- ordered Ta0.5Nb0.5WS4 [Imm2], neutral V_S center (site 2 of 4), 24-atom supercell: vdW-DF-C09 density of states within about 0.4 eV of the Fermi level 0.253 states/eV per atom